crystal & symmetry & method & result \\
\hline
EuB$_{4}$O$_{7}$ & Pmn2$_{1}$ & r²SCAN & RMS atomic displacement (Eu, a axis, 298 K) 0.075 Å; r.m.s. amplitude of vibration of europium parallel to the b axis at 298 K 0.078 Å; √⟨u_c²⟩ of Eu at 298 K 0.072 Å; RMS atomic displacement (B, a axis, 298 K) 0.058 Å; r.m.s. amplitude of vibration of boron parallel to the b axis at 298 K 0.058 Å; √⟨u_c²⟩ of B at 298 K 0.058 Å \\
α-Li$_{7}$VN$_{4}$ & - & r²SCAN & √⟨u_c²⟩ of Li at 298 K 0.105 Å; root-mean-square displacement of lithium perpendicular to the c axis at 298 K 0.108 Å; √⟨u_c²⟩ of V at 298 K 0.057 Å; root-mean-square displacement of vanadium perpendicular to the c axis at 298 K 0.058 Å; √⟨u_c²⟩ of N at 298 K 0.075 Å; root-mean-square displacement of nitrogen perpendicular to the c axis at 298 K 0.074 Å \\
La$_{2}$O$_{2}$(SO$_{4}$) & C2/c & r²SCAN & RMS atomic displacement (La, a axis, 298 K) 0.082 Å; r.m.s. amplitude of vibration of lanthanum parallel to the b axis at 298 K 0.075 Å; √⟨u_c²⟩ of La at 298 K 0.073 Å; RMS atomic displacement (S, a axis, 298 K) 0.080 Å; r.m.s. amplitude of vibration of sulfur parallel to the b axis at 298 K 0.079 Å; √⟨u_c²⟩ of S at 298 K 0.080 Å \\
AlGeS & R$\bar{3}$m & r²SCAN+rVV10 & √⟨u_c²⟩ of Al at 298 K 0.109 Å; root-mean-square displacement of aluminum perpendicular to the c axis at 298 K 0.100 Å; √⟨u_c²⟩ of Ge at 298 K 0.104 Å; root-mean-square displacement of germanium perpendicular to the c axis at 298 K 0.110 Å; √⟨u_c²⟩ of S at 298 K 0.119 Å; root-mean-square displacement of sulfur perpendicular to the c axis at 298 K 0.095 Å \\
triclinic Ca$_{2}$P$_{2}$O$_{7}$·2H$_{2}$O & - & r²SCAN & RMS atomic displacement (Ca, a axis, 298 K) 0.085 Å; r.m.s. amplitude of vibration of calcium parallel to the b axis at 298 K 0.097 Å; √⟨u_c²⟩ of Ca at 298 K 0.092 Å; RMS atomic displacement (H, a axis, 298 K) 0.166 Å; r.m.s. amplitude of vibration of hydrogen parallel to the b axis at 298 K 0.168 Å; √⟨u_c²⟩ of H at 298 K 0.171 Å \\
Pu(SeO$_{3}$)$_{2}$ & P2$_{1}$/c & r²SCAN & RMS atomic displacement (Pu, a axis, 298 K) 0.073 Å; r.m.s. amplitude of vibration of plutonium parallel to the b axis at 298 K 0.075 Å; √⟨u_c²⟩ of Pu at 298 K 0.094 Å; RMS atomic displacement (Se, a axis, 298 K) 0.092 Å; r.m.s. amplitude of vibration of selenium parallel to the b axis at 298 K 0.081 Å; √⟨u_c²⟩ of Se at 298 K 0.101 Å \\
CuAuGa$_{4}$ & P4/mmm & r²SCAN & √⟨u_c²⟩ of Cu at 298 K 0.112 Å; root-mean-square displacement of copper perpendicular to the c axis at 298 K 0.100 Å; √⟨u_c²⟩ of Au at 298 K 0.098 Å; root-mean-square displacement of gold perpendicular to the c axis at 298 K 0.114 Å; √⟨u_c²⟩ of Ga at 298 K 0.106 Å; root-mean-square displacement of gallium perpendicular to the c axis at 298 K 0.106 Å \\
DySBr & Pmmn & r²SCAN+rVV10 & RMS atomic displacement (Dy, a axis, 298 K) 0.091 Å; r.m.s. amplitude of vibration of dysprosium parallel to the b axis at 298 K 0.088 Å; √⟨u_c²⟩ of Dy at 298 K 0.134 Å; RMS atomic displacement (S, a axis, 298 K) 0.102 Å; r.m.s. amplitude of vibration of sulfur parallel to the b axis at 298 K 0.080 Å; √⟨u_c²⟩ of S at 298 K 0.133 Å \\